Calculations on ScPt$_5$In$_2$ [I4/mmm] (under biaxial strain of -0.75% in the (001) plane) with DFT-r2SCAN yield a density of states N(E) averaged over approximately E$_F$ ± 0.2 eV of 0.281 states/eV per atom, an E$_{strained}$ − E$_{unstrained}$ of 1.261 meV/atom and a mean biaxial stress (tension positive) of -1.577 GPa.
With rev-vdW-DF2, we obtain for ZrTiSe3Te [Cm] (-2% biaxial strain in the (100) plane) a density of states N(E) averaged over approximately E$_F$ ± 0.2 eV of 0.282 states/eV per atom, an E$_{strained}$ − E$_{unstrained}$ of 7.343 meV/atom and a mean biaxial stress (tension positive) of -2.327 GPa.
With DFT-PBEsol, we obtain for Fe$_5$Co$_4$Pt [P4/mmm] a density of states N(E) averaged over approximately E$_F$ ± 0.2 eV of 0.778 states/eV per atom, a spin polarization near E$_F$ of -58.32 % and a largest single-site spin moment (m$_{max}$) of 2.789 μB.
Calculations on TaCo$_2$ [Fd$\bar{3}$m] (under biaxial strain of -0.75% in the (001) plane) with DFT-r2SCAN yield a density of states N(E) averaged over approximately E$_F$ ± 0.2 eV of 0.777 states/eV per atom, a spin polarization near E$_F$ of 24.27 % and a largest single-site spin moment (m$_{max}$) of 1.497 μB.
With DFT-PBEsol, we obtain for Sc$_3$Cu$_2$Cd [P4/mmm] a density of states N(E) averaged over approximately E$_F$ ± 0.2 eV of 0.748 states/eV per atom, a VRH shear modulus G of 40.20 GPa, a VRH Young's modulus of 104.7 GPa, an elastic tensor component C$_{11}$ of 126.9 GPa, an elastic tensor component C$_{12}$ of 67.02 GPa and an elastic tensor component C$_{13}$ of 73.43 GPa.
With HISS+SOC, we obtain for Ag$_2$NiAu [P4/mmm] (pressurized to 6 GPa) (remark: doubtful: the average over energy may be far from the value at the Fermi level itself, and can even change the other way) a density of states N(E) averaged over approximately E$_F$ ± 0.2 eV of 0.284 states/eV per atom.
Calculations on Ru$_2$NiGe$_2$ [I4mm] with DFT-PBEsol (remark: doubtful: the average over energy may be far from the value at the Fermi level itself, and can even change the other way) yield a density of states N(E) averaged over approximately E$_F$ ± 0.2 eV of 0.912 states/eV per atom.
With GAM, we obtain for HfNi$_7$ [P$\bar{6}$m2] a density of states N(E) averaged over approximately E$_F$ ± 0.2 eV of 1.466 states/eV per atom, a spin polarization near E$_F$ of -71.00 % and a largest single-site spin moment (m$_{max}$) of 0.716 μB.